First-principles data

Within HSE06 + spin-orbit coupling, corundum-type indium sulfide is found to have an intrinsic electron or hole concentration at 900 K of 8.7e+15 cm⁻³.
Within HSE06 + spin-orbit coupling, Sc4Se5S (C2/m, monoclinic) is found to have an intrinsic electron or hole concentration at room temperature of 8.3e+15 cm⁻³, an intrinsic electron or hole concentration at 600 K of 1.2e+18 cm⁻³ and an intrinsic electron or hole concentration at 900 K of 8.2e+18 cm⁻³.
TaPtGa (F-43m) was studied in HSE06 + spin-orbit coupling, where its intrinsic electron or hole concentration at 900 K equals 1.7e+16 cm⁻³.
Within r2SCAN + spin-orbit coupling, LiBa2Si3 (Fddd) (remark: The undoped crystal's own electrons and holes change the coefficient by 10 μV/K or more up to 10¹⁹ per cm³ at 300 K, up to 10²⁰ at 600 K and up to 10²¹ at 900 K, and the second set's often at heavier doping and lower temperature too. Those values, of which some even have their sign reversed, hang on the gap, and on giving electrons and holes the same relaxation time. r2SCAN usually makes a gap too narrow. HSE06 gives these bands a gap of 0.35 eV) is found to have an intrinsic electron or hole concentration at room temperature of 9.8e+17 cm⁻³, an intrinsic electron or hole concentration at 600 K of 3e+19 cm⁻³ and an intrinsic electron or hole concentration at 900 K of 1.2e+20 cm⁻³.
Ag2GeTeS2 (Imm2, orthorhombic) was studied in HSE06 + spin-orbit coupling, where its intrinsic electron or hole concentration at 600 K equals 1.8e+15 cm⁻³ and its intrinsic electron or hole concentration at 900 K equals 1.1e+17 cm⁻³.
LaTe2 (lanthanum ditelluride) (P4/nmm, tetragonal) was studied in r2SCAN + spin-orbit coupling (remark: The undoped crystal's own electrons and holes change the coefficient by 10 μV/K or more up to 10²⁰ per cm³ at 300 K, up to 10²¹ at 600 K and up to 10²¹ at 900 K, and the second set's often at heavier doping and lower temperature too. Those values hang on the overlap, and on giving electrons and holes the same relaxation time. r2SCAN can close a real gap), where its intrinsic electron or hole concentration at room temperature equals 2.6e+21 cm⁻³, its intrinsic electron or hole concentration at 600 K equals 2.6e+21 cm⁻³ and its intrinsic electron or hole concentration at 900 K equals 2.6e+21 cm⁻³.
BiSe2 (bismuth diselenide) (C2/m, monoclinic) was studied in HSE06 + spin-orbit coupling, where its intrinsic electron or hole concentration at room temperature equals 1.2e+15 cm⁻³, its intrinsic electron or hole concentration at 600 K equals 3.6e+17 cm⁻³ and its intrinsic electron or hole concentration at 900 K equals 3.5e+18 cm⁻³.
Within HSE06 + spin-orbit coupling, TiS3 (titanium trisulfide) (Cmcm, orthorhombic) is found to have an intrinsic electron or hole concentration at 600 K of 4.3e+15 cm⁻³ and an intrinsic electron or hole concentration at 900 K of 2.2e+17 cm⁻³.
Within r2SCAN + spin-orbit coupling, ZnIn2SnAs4 (I-42m) (remark: The undoped crystal's own electrons and holes change the coefficient by 10 μV/K or more up to 10¹⁸ per cm³ at 300 K, up to 10¹⁹ at 600 K and up to 10¹⁹ at 900 K, and the second set's often at heavier doping and lower temperature too. Those values, of which some even have their sign reversed, hang on the gap, and on giving electrons and holes the same relaxation time. r2SCAN usually makes a gap too narrow. HSE06 gives these bands a gap of 0.49 eV) is found to have an intrinsic electron or hole concentration at room temperature of 5.2e+16 cm⁻³, an intrinsic electron or hole concentration at 600 K of 6.6e+17 cm⁻³ and an intrinsic electron or hole concentration at 900 K of 2.4e+18 cm⁻³.
Within r2SCAN + spin-orbit coupling, Al4Sb3As (P-43m, cubic) (remark: The undoped crystal's own electrons and holes change the coefficient by 10 μV/K or more up to 10¹⁸ per cm³ at 900 K, and the second set's often at heavier doping and lower temperature too. Those values hang on the gap, and on giving electrons and holes the same relaxation time. r2SCAN usually makes a gap too narrow. HSE06 gives these bands a gap of 1.23 eV) is found to have an intrinsic electron or hole concentration at 600 K of 1.3e+15 cm⁻³ and an intrinsic electron or hole concentration at 900 K of 7.3e+16 cm⁻³.
Within r2SCAN + spin-orbit coupling, hexagonal tungsten carbide (remark: The undoped crystal's own electrons and holes change the coefficient by 10 μV/K or more up to 10²¹ per cm³ at 300 K, up to 10²¹ at 600 K and up to 10²¹ at 900 K, and the second set's often at heavier doping and lower temperature too. Those values hang on the overlap, and on giving electrons and holes the same relaxation time. r2SCAN can close a real gap. HSE06 gives these bands no gap) is found to have an intrinsic electron or hole concentration at room temperature of 1.5e+21 cm⁻³, an intrinsic electron or hole concentration at 600 K of 1.5e+21 cm⁻³ and an intrinsic electron or hole concentration at 900 K of 1.6e+21 cm⁻³.
Within HSE06 + spin-orbit coupling, BiBa4AsO (I4mm, tetragonal) is found to have an intrinsic electron or hole concentration at 600 K of 1.8e+16 cm⁻³ and an intrinsic electron or hole concentration at 900 K of 3.7e+17 cm⁻³.
Within HSE06 + spin-orbit coupling, LaP7 (P21/c, monoclinic) is found to have an intrinsic electron or hole concentration at 900 K of 4.6e+16 cm⁻³.
Within r2SCAN + spin-orbit coupling, Bi4Mg5Ca (P-3m1, trigonal) (remark: The undoped crystal's own electrons and holes change the coefficient by 10 μV/K or more up to 10¹⁹ per cm³ at 300 K, up to 10²⁰ at 600 K and up to 10²⁰ at 900 K, and the second set's often at heavier doping and lower temperature too. Those values, of which some even have their sign reversed, hang on the gap, and on giving electrons and holes the same relaxation time. r2SCAN usually makes a gap too narrow. HSE06 gives these bands no gap) is found to have an intrinsic electron or hole concentration at room temperature of 5.3e+18 cm⁻³, an intrinsic electron or hole concentration at 600 K of 2.3e+19 cm⁻³ and an intrinsic electron or hole concentration at 900 K of 5.1e+19 cm⁻³.
Rb2SiAs2 (Ibam, orthorhombic) was studied in HSE06 + spin-orbit coupling, where its intrinsic electron or hole concentration at 900 K equals 4e+15 cm⁻³.
Within HSE06 + spin-orbit coupling, Ni4ZrHf2Sb4 (I-42m, tetragonal) is found to have an intrinsic electron or hole concentration at 600 K of 3.5e+16 cm⁻³ and an intrinsic electron or hole concentration at 900 K of 1.2e+18 cm⁻³.
C (carbon) (R-3m, rhombohedral) was studied in HSE06 + spin-orbit coupling, where its intrinsic electron or hole concentration at room temperature equals 2.8e+19 cm⁻³, its intrinsic electron or hole concentration at 600 K equals 4.6e+19 cm⁻³ and its intrinsic electron or hole concentration at 900 K equals 6.7e+19 cm⁻³.
SnCoCuS4 (Imma, orthorhombic) was studied in r2SCAN + spin-orbit coupling (remark: The undoped crystal's own electrons and holes change the coefficient by 10 μV/K or more up to 10¹⁹ per cm³ at 600 K and up to 10²⁰ at 900 K, and the second set's often at heavier doping and lower temperature too. Those values, of which some even have their sign reversed, hang on the gap, and on giving electrons and holes the same relaxation time. r2SCAN usually makes a gap too narrow), where its intrinsic electron or hole concentration at room temperature equals 1.7e+15 cm⁻³, its intrinsic electron or hole concentration at 600 K equals 1.3e+18 cm⁻³ and its intrinsic electron or hole concentration at 900 K equals 1.7e+19 cm⁻³.
PrRh3C (Pm-3m) was studied in DFT-HSE06, where its intrinsic electron or hole concentration at room temperature equals 1.4e+21 cm⁻³, its intrinsic electron or hole concentration at 600 K equals 1.4e+21 cm⁻³ and its intrinsic electron or hole concentration at 900 K equals 1.5e+21 cm⁻³.
Cu3PSe3S (Cm) was studied in r2SCAN + spin-orbit coupling (remark: The undoped crystal's own electrons and holes change the coefficient by 10 μV/K or more up to 10¹⁹ per cm³ at 600 K and up to 10²⁰ at 900 K, and the second set's often at heavier doping and lower temperature too. Those values, of which some even have their sign reversed, hang on the gap, and on giving electrons and holes the same relaxation time. r2SCAN usually makes a gap too narrow. HSE06 gives these bands a gap of 1.10 eV), where its intrinsic electron or hole concentration at room temperature equals 4e+15 cm⁻³, its intrinsic electron or hole concentration at 600 K equals 9.7e+17 cm⁻³ and its intrinsic electron or hole concentration at 900 K equals 9.8e+18 cm⁻³.
Cd2Ba3Sb4 (C2/m, monoclinic) was studied in r2SCAN + spin-orbit coupling (remark: The undoped crystal's own electrons and holes change the coefficient by 10 μV/K or more up to 10²⁰ per cm³ at 300 K, up to 10²⁰ at 600 K and up to 10²¹ at 900 K, and the second set's often at heavier doping and lower temperature too. Those values, of which some even have their sign reversed, hang on the overlap, and on giving electrons and holes the same relaxation time. r2SCAN can close a real gap. HSE06 gives these bands no gap), where its intrinsic electron or hole concentration at room temperature equals 7.3e+19 cm⁻³, its intrinsic electron or hole concentration at 600 K equals 1.2e+20 cm⁻³ and its intrinsic electron or hole concentration at 900 K equals 1.8e+20 cm⁻³.
NbCu3SeS3 (R3m, rhombohedral) was studied in r2SCAN + spin-orbit coupling, where its intrinsic electron or hole concentration at 900 K equals 8.3e+15 cm⁻³.
Within r2SCAN + spin-orbit coupling, B20 GaPd (remark: The undoped crystal's own electrons and holes change the coefficient by 10 μV/K or more up to 10²¹ per cm³ at 300 K, up to 10²¹ at 600 K and up to 10²¹ at 900 K, and the second set's often at heavier doping and lower temperature too. Those values hang on the overlap, and on giving electrons and holes the same relaxation time. HSE06 gives these bands no gap) is found to have an intrinsic electron or hole concentration at room temperature of 2.5e+21 cm⁻³, an intrinsic electron or hole concentration at 600 K of 2.5e+21 cm⁻³ and an intrinsic electron or hole concentration at 900 K of 2.6e+21 cm⁻³.
Within r2SCAN + spin-orbit coupling, AuSrBaN (Cmcm, orthorhombic) (remark: The undoped crystal's own electrons and holes change the coefficient by 10 μV/K or more up to 10¹⁹ per cm³ at 300 K, up to 10²⁰ at 600 K and up to 10²¹ at 900 K, and the second set's often at heavier doping and lower temperature too. Those values, of which some even have their sign reversed, hang on the gap, and on giving electrons and holes the same relaxation time. r2SCAN usually makes a gap too narrow. HSE06 gives these bands a gap of 0.13 eV) is found to have an intrinsic electron or hole concentration at room temperature of 9.7e+17 cm⁻³, an intrinsic electron or hole concentration at 600 K of 1.8e+19 cm⁻³ and an intrinsic electron or hole concentration at 900 K of 6.8e+19 cm⁻³.
Within r2SCAN + spin-orbit coupling, HgMgS2 (Cm, monoclinic) is found to have an intrinsic electron or hole concentration at 900 K of 5.6e+15 cm⁻³.
L12 Al3Ho was studied in DFT-HSE06, where its intrinsic electron or hole concentration at room temperature equals 5.6e+21 cm⁻³, its intrinsic electron or hole concentration at 600 K equals 5.6e+21 cm⁻³ and its intrinsic electron or hole concentration at 900 K equals 5.6e+21 cm⁻³.
BaLaAuTe3 (Cmcm) was studied in r2SCAN + spin-orbit coupling (remark: The undoped crystal's own electrons and holes change the coefficient by 10 μV/K or more up to 10¹⁸ per cm³ at 900 K, and the second set's often at heavier doping and lower temperature too. Those values hang on the gap, and on giving electrons and holes the same relaxation time. r2SCAN usually makes a gap too narrow. HSE06 gives these bands a gap of 1.17 eV), where its intrinsic electron or hole concentration at 600 K equals 3.4e+15 cm⁻³ and its intrinsic electron or hole concentration at 900 K equals 1.7e+17 cm⁻³.
CoTaSi (Pnma, orthorhombic) was studied in r2SCAN + spin-orbit coupling (remark: The undoped crystal's own electrons and holes change the coefficient by 10 μV/K or more up to 10²¹ per cm³ at 300 K, up to 10²¹ at 600 K and up to 10²¹ at 900 K, and the second set's often at heavier doping and lower temperature too. Those values, of which some even have their sign reversed, hang on the overlap, and on giving electrons and holes the same relaxation time. HSE06 gives these bands no gap), where its intrinsic electron or hole concentration at room temperature equals 6e+20 cm⁻³, its intrinsic electron or hole concentration at 600 K equals 8.1e+20 cm⁻³ and its intrinsic electron or hole concentration at 900 K equals 1.2e+21 cm⁻³.
Within r2SCAN + spin-orbit coupling, SrAgAs (P63/mmc) (remark: The undoped crystal's own electrons and holes change the coefficient by 10 μV/K or more up to 10¹⁸ per cm³ at 300 K, up to 10¹⁹ at 600 K and up to 10¹⁹ at 900 K, and the second set's often at heavier doping and lower temperature too. Those values, of which some even have their sign reversed, hang on the gap, and on giving electrons and holes the same relaxation time. r2SCAN usually makes a gap too narrow. HSE06 gives these bands a gap of 0.32 eV) is found to have an intrinsic electron or hole concentration at room temperature of 1.5e+17 cm⁻³, an intrinsic electron or hole concentration at 600 K of 1.2e+18 cm⁻³ and an intrinsic electron or hole concentration at 900 K of 4.4e+18 cm⁻³.
Within r2SCAN + spin-orbit coupling, YWN3 (P21/m) is found to have an intrinsic electron or hole concentration at 900 K of 3.3e+15 cm⁻³.
Bi2Ba4O (P21/m, monoclinic) was studied in HSE06 + spin-orbit coupling, where its intrinsic electron or hole concentration at room temperature equals 2.6e+13 cm⁻³, its intrinsic electron or hole concentration at 600 K equals 4.2e+16 cm⁻³ and its intrinsic electron or hole concentration at 900 K equals 8.4e+17 cm⁻³.
Within HSE06 + spin-orbit coupling, Sr2Ba2As2O (I4/mmm, tetragonal) is found to have an intrinsic electron or hole concentration at 600 K of 6.1e+14 cm⁻³ and an intrinsic electron or hole concentration at 900 K of 4.3e+16 cm⁻³.